Relaxed structures from a DFT study of interstitial Li at the Ga core of the Lomer edge dislocation in GaP (F-43m)

They can include metastable forms and reference structures, such as a clean host or a free molecule. Learned potentials proposed many of the starting structures, and made any amorphous part.

The defect in the dipole's cell (Ga280LiP280, charge +1), relaxed in r2SCAN:
561
Lattice="19.1433 -19.3605 -1.9294 19.1434 19.3605 1.9258 0 0 15.4207" pbc="T T T"
Ga 19.165 -17.303 -0.002
P 17.363 -15.868 -0.002
P 21.179 -15.92 -0.002
Ga 19.655 -11.774 -0.002
Ga 23.491 -11.807 -0.002
Ga 15.908 -11.672 -0.001
Ga 12.146 -11.507 -0.001
P 25.491 -10.458 -0.003
P 21.592 -10.39 -0.002
P 10.207 -10.254 -0.001
P 14.077 -10.261 -0.002
P 17.82 -10.338 -0.002
Ga 8.293 -6.415 -0.001
Ga 12.116 -6.418 -0.001
Ga 15.871 -6.317 -0.002
Ga 19.596 -6.229 -0.002
Ga 23.455 -6.214 -0.003
Ga 27.382 -6.127 -0.003
Ga 31.324 -6.123 -0.003
P 10.206 -5.16 -0.001
P 6.456 -5.026 -0.001
P 13.955 -5.028 -0.001
P 17.658 -4.847 -0.001
P 21.472 -4.833 -0.002
P 25.358 -4.773 -0.003
P 33.346 -4.77 -0.003
P 29.352 -4.656 -0.003
Ga 8.964 -1.205 -0.001
Ga 11.379 -1.249 -0.003
Ga 15.101 -0.854 -0.002
Ga 5.31 -0.797 0
Ga 1.462 -0.716 0
Ga 18.993 -0.747 -0.002
Ga 22.844 -0.676 -0.002
Ga 35.868 -0.67 -0.003
Ga 26.789 -0.577 -0.003
Ga 31.92 -0.575 -0.003
P 18.784 -18.648 1.926
Ga 21.393 -14.554 1.926
Ga 17.581 -14.509 1.926
P 23.403 -13.202 1.925
P 19.541 -13.14 1.926
P 15.836 -12.995 1.926
Ga 10.206 -8.965 1.927
Ga 14.067 -8.97 1.926
Ga 17.823 -9 1.926
Ga 21.599 -9.002 1.925
Ga 25.486 -9.027 1.925
Ga 29.351 -9.029 1.926
P 8.272 -7.704 1.927
P 12.141 -7.705 1.927
P 15.947 -7.628 1.927
P 19.69 -7.594 1.926
P 23.532 -7.616 1.925
P 27.417 -7.563 1.925
Ga 10.201 -3.888 1.931
Ga 6.567 -3.722 1.928
Ga 13.833 -3.728 1.928
Ga 17.47 -3.499 1.928
Ga 21.297 -3.463 1.926
Ga 25.231 -3.376 1.925
Ga 33.478 -3.371 1.925
Ga 29.355 -3.224 1.925
P 8.444 -2.436 1.932
P 11.962 -2.435 1.935
P 4.912 -2.132 1.928
P 15.497 -2.139 1.94
P 19.287 -2.076 1.934
P 23.148 -2.036 1.926
P 35.555 -2.032 1.924
P 27.156 -1.929 1.925
P 31.549 -1.927 1.925
Ga 7.834 1.824 1.929
Ga 3.876 2.01 1.928
Ga 20.409 2.057 1.932
Ga 24.184 2.117 1.926
Ga 34.526 2.119 1.924
Ga 27.705 2.575 1.925
Ga 31.002 2.575 1.925
P 10.193 2.994 1.931
P 5.981 3.332 1.927
P 18.401 3.458 1.931
P 22.203 3.495 1.926
P 25.762 3.772 1.925
P 32.944 3.772 1.924
P 29.353 4.122 1.925
Ga 8.267 7.417 1.928
Ga 12.144 7.433 1.932
Ga 16.066 7.57 1.93
Ga 19.904 7.593 1.927
Ga 23.652 7.692 1.925
Ga 27.413 7.854 1.925
P 10.204 8.887 1.928
P 14.066 8.911 1.927
P 17.968 8.976 1.927
P 21.739 9.025 1.925
P 25.481 9.101 1.925
Ga 23.683 13.049 1.925
Ga 19.963 13.14 1.926
Ga 16.108 13.155 1.926
P 18.088 14.534 1.926
P 21.898 14.519 1.926
Ga 12.494 1.84 1.951
Ga 16.601 2.011 1.995
P 14.411 3.354 1.953
Ga 19.166 -17.303 3.853
P 17.363 -15.868 3.853
P 21.18 -15.921 3.853
Ga 19.655 -11.774 3.853
Ga 23.491 -11.806 3.853
Ga 15.907 -11.672 3.854
Ga 12.146 -11.507 3.854
P 25.491 -10.458 3.853
P 21.592 -10.39 3.853
P 10.207 -10.254 3.854
P 14.077 -10.261 3.854
P 17.82 -10.338 3.854
Ga 8.292 -6.417 3.856
Ga 12.117 -6.418 3.855
Ga 15.87 -6.315 3.855
Ga 19.595 -6.228 3.854
Ga 23.454 -6.213 3.853
Ga 27.382 -6.126 3.853
Ga 31.324 -6.123 3.853
P 10.205 -5.163 3.858
P 6.456 -5.026 3.856
P 13.954 -5.028 3.857
P 17.658 -4.846 3.857
P 21.471 -4.832 3.855
P 25.357 -4.772 3.853
P 33.346 -4.77 3.852
P 29.352 -4.656 3.853
Ga 8.986 -1.192 3.856
Ga 11.407 -1.189 3.857
Ga 5.314 -0.795 3.856
Ga 15.077 -0.792 3.859
Ga 1.463 -0.716 3.855
Ga 18.963 -0.725 3.863
Ga 22.841 -0.674 3.854
Ga 35.868 -0.67 3.852
Ga 26.788 -0.577 3.853
Ga 31.92 -0.575 3.852
P 7.417 0.511 3.857
P 12.979 0.519 3.858
P 16.9 0.646 3.882
P 3.514 0.665 3.855
P 20.777 0.711 3.856
P 24.662 0.784 3.854
P 34.043 0.785 3.852
P 28.233 1.295 3.852
P 30.472 1.295 3.852
Ga 10.199 4.458 3.863
Ga 6.146 4.714 3.856
Ga 14.257 4.751 3.894
Ga 18.17 4.819 3.865
Ga 21.98 4.854 3.855
Ga 25.662 5.093 3.853
Ga 33.042 5.093 3.852
Ga 29.352 5.368 3.853
P 8.244 5.971 3.856
P 12.16 5.98 3.857
P 16.157 6.166 3.854
P 20.021 6.227 3.855
P 23.725 6.367 3.853
P 27.419 6.573 3.853
P 31.284 6.572 3.852
Ga 14.074 10.343 3.856
Ga 17.96 10.367 3.855
Ga 21.734 10.365 3.853
Ga 25.489 10.393 3.853
P 23.61 11.735 3.853
P 12.14 11.799 3.854
P 16.028 11.75 3.854
P 19.868 11.771 3.854
Ga 18.27 15.908 3.854
Ga 22.086 15.875 3.853
P 20.269 17.295 3.853
P 18.784 -18.648 5.781
Ga 21.393 -14.554 5.78
Ga 17.582 -14.509 5.781
P 23.404 -13.202 5.78
P 19.541 -13.14 5.781
P 15.836 -12.995 5.781
Ga 10.206 -8.965 5.782
Ga 14.067 -8.97 5.782
Ga 17.823 -9 5.782
Ga 21.599 -9.001 5.781
Ga 25.485 -9.026 5.78
Ga 29.351 -9.029 5.78
P 8.272 -7.705 5.783
P 12.141 -7.706 5.782
P 15.947 -7.627 5.783
P 19.69 -7.593 5.782
P 23.531 -7.615 5.78
P 27.417 -7.563 5.78
Ga 10.204 -3.881 5.783
Ga 6.572 -3.718 5.782
Ga 13.833 -3.717 5.783
Ga 17.464 -3.486 5.782
Ga 21.292 -3.458 5.782
Ga 25.229 -3.375 5.78
Ga 33.478 -3.371 5.78
Ga 29.355 -3.224 5.78
P 8.447 -2.429 5.783
P 11.96 -2.426 5.782
P 4.913 -2.131 5.783
P 15.492 -2.128 5.783
P 19.287 -2.072 5.786
P 23.147 -2.035 5.781
P 35.555 -2.032 5.779
P 27.155 -1.929 5.78
P 31.549 -1.927 5.78
Ga 7.847 1.83 5.783
Ga 12.539 1.839 5.787
Ga 3.879 2.011 5.783
Ga 16.53 2.021 5.793
Ga 20.394 2.06 5.783
Ga 24.179 2.118 5.781
Ga 34.526 2.119 5.779
Ga 27.703 2.575 5.78
Ga 31.001 2.575 5.78
P 10.205 2.987 5.784
P 5.984 3.33 5.782
P 14.419 3.329 5.786
P 18.376 3.442 5.783
P 22.196 3.493 5.781
P 25.759 3.771 5.78
P 32.944 3.772 5.78
P 29.351 4.121 5.78
Ga 8.267 7.418 5.784
Ga 12.144 7.427 5.787
Ga 16.066 7.565 5.786
Ga 19.905 7.594 5.783
Ga 23.652 7.692 5.781
Ga 27.413 7.854 5.78
P 10.205 8.885 5.782
P 14.066 8.908 5.782
P 17.967 8.974 5.782
P 21.74 9.026 5.781
P 25.482 9.101 5.78
Ga 23.683 13.049 5.781
Ga 19.963 13.14 5.781
Ga 16.108 13.155 5.782
P 18.088 14.534 5.781
P 21.898 14.519 5.781
Ga 19.166 -17.303 7.708
P 17.363 -15.868 7.708
P 21.18 -15.92 7.708
Ga 19.655 -11.774 7.708
Ga 23.491 -11.806 7.707
Ga 15.908 -11.672 7.709
Ga 12.146 -11.507 7.709
P 25.491 -10.457 7.707
P 21.592 -10.39 7.708
P 10.207 -10.255 7.709
P 14.077 -10.262 7.709
P 17.82 -10.338 7.709
Ga 8.293 -6.415 7.709
Ga 12.117 -6.415 7.709
Ga 15.869 -6.312 7.709
Ga 19.592 -6.224 7.708
Ga 23.454 -6.212 7.708
Ga 27.381 -6.126 7.707
Ga 31.324 -6.123 7.707
P 10.206 -5.16 7.709
P 6.457 -5.025 7.71
P 13.953 -5.024 7.709
P 17.655 -4.842 7.709
P 21.471 -4.832 7.708
P 25.357 -4.772 7.708
P 33.346 -4.77 7.707
P 29.352 -4.656 7.707
Ga 8.99 -1.19 7.709
Ga 11.411 -1.187 7.708
Ga 5.316 -0.793 7.71
Ga 15.083 -0.788 7.709
Ga 1.464 -0.716 7.71
Ga 18.95 -0.715 7.708
Ga 22.837 -0.672 7.708
Ga 35.869 -0.67 7.707
Ga 26.787 -0.576 7.708
Ga 31.92 -0.574 7.707
P 7.419 0.513 7.709
P 12.982 0.518 7.709
P 3.514 0.665 7.71
P 16.892 0.664 7.708
P 20.773 0.712 7.708
P 24.66 0.784 7.708
P 34.043 0.786 7.707
P 28.232 1.295 7.707
P 30.472 1.295 7.707
Ga 10.204 4.457 7.709
Ga 6.147 4.714 7.71
Ga 14.26 4.724 7.709
Ga 18.164 4.815 7.708
Ga 21.978 4.855 7.708
Ga 25.661 5.093 7.708
Ga 33.042 5.093 7.707
Ga 29.352 5.368 7.707
P 8.245 5.97 7.71
P 12.165 5.975 7.709
P 16.152 6.162 7.709
P 20.018 6.223 7.708
P 23.723 6.367 7.708
P 27.418 6.572 7.708
P 31.284 6.572 7.707
Ga 14.074 10.342 7.709
Ga 17.96 10.366 7.709
Ga 21.735 10.366 7.708
Ga 25.489 10.393 7.708
P 23.611 11.736 7.708
P 12.14 11.799 7.709
P 16.028 11.75 7.709
P 19.867 11.771 7.708
Ga 18.27 15.909 7.709
Ga 22.088 15.876 7.709
P 20.27 17.295 7.708
P 18.784 -18.648 9.636
Ga 21.393 -14.554 9.635
Ga 17.581 -14.509 9.636
P 23.403 -13.202 9.635
P 19.541 -13.14 9.636
P 15.836 -12.995 9.636
Ga 10.206 -8.965 9.636
Ga 14.067 -8.97 9.636
Ga 17.823 -9 9.636
Ga 21.599 -9.001 9.635
Ga 25.485 -9.026 9.635
Ga 29.35 -9.029 9.633
P 8.272 -7.705 9.636
P 12.141 -7.706 9.635
P 15.947 -7.627 9.635
P 19.69 -7.593 9.635
P 23.531 -7.615 9.635
P 27.417 -7.563 9.635
Ga 10.204 -3.881 9.635
Ga 6.572 -3.718 9.636
Ga 13.833 -3.717 9.635
Ga 17.464 -3.485 9.636
Ga 21.292 -3.458 9.634
Ga 25.229 -3.374 9.635
Ga 33.478 -3.371 9.635
Ga 29.355 -3.224 9.635
P 8.447 -2.429 9.636
P 11.96 -2.426 9.634
P 4.913 -2.131 9.637
P 15.492 -2.128 9.635
P 19.288 -2.072 9.631
P 23.147 -2.035 9.635
P 35.555 -2.032 9.634
P 27.155 -1.929 9.635
P 31.549 -1.927 9.635
Ga 7.846 1.83 9.635
Ga 12.54 1.839 9.631
Ga 3.879 2.011 9.637
Ga 16.53 2.021 9.623
Ga 20.394 2.06 9.633
Ga 24.179 2.118 9.635
Ga 34.526 2.119 9.634
Ga 27.703 2.575 9.635
Ga 31.001 2.575 9.635
P 10.204 2.987 9.635
P 5.984 3.331 9.637
P 14.419 3.329 9.632
P 18.376 3.442 9.634
P 22.196 3.493 9.635
P 25.759 3.771 9.635
P 32.944 3.771 9.635
P 29.351 4.122 9.635
Ga 8.266 7.418 9.635
Ga 12.144 7.427 9.632
Ga 16.066 7.565 9.632
Ga 19.905 7.594 9.633
Ga 23.651 7.692 9.635
Ga 27.412 7.854 9.635
P 10.205 8.885 9.636
P 14.066 8.908 9.636
P 17.967 8.975 9.636
P 21.74 9.026 9.635
P 25.481 9.1 9.635
Ga 19.964 13.14 9.636
Ga 23.684 13.051 9.636
Ga 16.108 13.155 9.636
P 18.088 14.534 9.636
P 21.898 14.519 9.636
P 16.901 0.647 11.534
Ga 14.257 4.751 11.524
Ga 19.165 -17.303 11.564
P 17.363 -15.868 11.563
P 21.179 -15.92 11.563
Ga 19.655 -11.774 11.563
Ga 23.491 -11.806 11.563
Ga 15.907 -11.671 11.564
Ga 12.146 -11.507 11.564
P 25.491 -10.458 11.563
P 21.592 -10.39 11.563
P 10.207 -10.254 11.564
P 14.077 -10.261 11.564
P 17.82 -10.338 11.563
Ga 8.291 -6.417 11.563
Ga 12.117 -6.418 11.563
Ga 15.87 -6.316 11.563
Ga 19.595 -6.227 11.562
Ga 23.454 -6.213 11.563
Ga 27.382 -6.126 11.563
Ga 31.324 -6.123 11.562
P 10.205 -5.163 11.56
P 6.456 -5.027 11.563
P 13.954 -5.028 11.56
P 17.657 -4.846 11.56
P 21.471 -4.832 11.562
P 25.357 -4.772 11.562
P 33.346 -4.77 11.562
P 29.352 -4.656 11.562
Ga 8.986 -1.192 11.563
Ga 11.406 -1.189 11.558
Ga 5.313 -0.796 11.564
Ga 15.079 -0.792 11.56
Ga 1.463 -0.716 11.565
Ga 18.964 -0.725 11.554
Ga 22.841 -0.674 11.562
Ga 35.868 -0.67 11.562
Ga 26.788 -0.577 11.562
Ga 31.92 -0.575 11.562
P 7.416 0.511 11.562
P 12.98 0.518 11.559
P 3.513 0.665 11.565
P 20.777 0.711 11.56
P 24.662 0.784 11.563
P 34.043 0.785 11.562
P 28.233 1.295 11.562
P 30.472 1.295 11.563
Ga 10.199 4.459 11.555
Ga 6.146 4.714 11.563
Ga 18.17 4.82 11.551
Ga 21.98 4.854 11.562
Ga 25.662 5.093 11.562
Ga 33.042 5.092 11.562
Ga 29.352 5.368 11.562
P 8.243 5.972 11.563
P 12.16 5.98 11.562
P 16.157 6.167 11.563
P 20.022 6.227 11.561
P 23.724 6.367 11.563
P 27.419 6.572 11.563
P 31.284 6.572 11.562
Ga 14.074 10.343 11.562
Ga 17.96 10.367 11.562
Ga 21.734 10.365 11.562
Ga 25.489 10.393 11.562
P 23.61 11.735 11.562
P 12.14 11.799 11.564
P 16.028 11.75 11.564
P 19.868 11.771 11.563
Ga 18.27 15.909 11.564
Ga 22.088 15.876 11.563
P 20.27 17.295 11.563
Ga 16.603 2.011 13.423
P 18.783 -18.648 13.491
Ga 21.393 -14.554 13.491
Ga 17.581 -14.509 13.491
P 23.403 -13.202 13.491
P 19.541 -13.14 13.491
P 15.836 -12.995 13.492
Ga 10.206 -8.965 13.492
Ga 14.067 -8.97 13.491
Ga 17.823 -9.001 13.491
Ga 21.599 -9.002 13.491
Ga 25.486 -9.027 13.49
Ga 29.351 -9.029 13.49
P 8.273 -7.704 13.492
P 12.141 -7.705 13.491
P 15.947 -7.628 13.491
P 19.69 -7.594 13.49
P 23.532 -7.616 13.49
P 27.418 -7.563 13.49
Ga 10.2 -3.888 13.487
Ga 6.567 -3.722 13.491
Ga 13.832 -3.729 13.489
Ga 17.47 -3.499 13.489
Ga 21.297 -3.463 13.49
Ga 25.23 -3.376 13.49
Ga 33.478 -3.371 13.49
Ga 29.355 -3.224 13.49
P 8.443 -2.436 13.486
P 11.962 -2.436 13.48
P 4.912 -2.132 13.492
P 15.497 -2.141 13.478
P 19.287 -2.076 13.483
P 23.148 -2.036 13.49
P 35.555 -2.033 13.49
P 27.156 -1.929 13.49
P 31.549 -1.927 13.49
Ga 7.832 1.823 13.49
Ga 12.491 1.843 13.462
Ga 3.876 2.01 13.492
Ga 20.409 2.057 13.485
Ga 24.184 2.117 13.49
Ga 34.526 2.118 13.489
Ga 27.705 2.575 13.49
Ga 31.002 2.575 13.49
P 10.191 2.995 13.488
P 5.98 3.332 13.492
P 14.411 3.353 13.464
P 18.402 3.459 13.486
P 22.204 3.495 13.491
P 25.762 3.772 13.49
P 32.944 3.772 13.49
P 29.353 4.122 13.49
Ga 8.267 7.418 13.491
Ga 12.144 7.433 13.487
Ga 16.066 7.57 13.488
Ga 19.904 7.593 13.49
Ga 23.651 7.692 13.49
Ga 27.413 7.854 13.49
P 10.204 8.887 13.491
P 14.066 8.91 13.491
P 17.968 8.976 13.491
P 21.739 9.026 13.491
P 25.481 9.101 13.491
Ga 23.683 13.049 13.49
Ga 19.963 13.14 13.491
Ga 16.108 13.155 13.491
P 18.088 14.534 13.491
P 21.898 14.519 13.491
P 7.414 0.511 15.42
P 12.917 0.493 15.417
P 3.512 0.664 15.421
P 16.895 0.67 15.42
P 20.777 0.717 15.419
P 24.662 0.784 15.419
P 34.043 0.785 15.417
P 28.233 1.295 15.418
P 30.472 1.295 15.418
Li 14.752 1.964 15.42
Ga 10.197 4.457 15.421
Ga 6.145 4.714 15.42
Ga 14.249 4.779 15.418
Ga 18.165 4.817 15.419
Ga 21.98 4.854 15.419
Ga 25.662 5.093 15.418
Ga 33.042 5.093 15.417
Ga 29.352 5.368 15.418
P 8.244 5.971 15.42
P 12.152 5.987 15.42
P 16.159 6.172 15.419
P 20.019 6.224 15.419
P 23.724 6.367 15.418
P 27.419 6.573 15.418
P 31.284 6.573 15.418
Ga 14.074 10.344 15.419
Ga 17.96 10.367 15.419
Ga 21.734 10.365 15.418
Ga 25.489 10.393 15.418
P 23.61 11.735 15.418
P 12.14 11.8 15.42
P 16.028 11.75 15.419
P 19.868 11.771 15.419
Ga 18.269 15.908 15.419
Ga 22.086 15.875 15.418
P 20.269 17.295 15.418
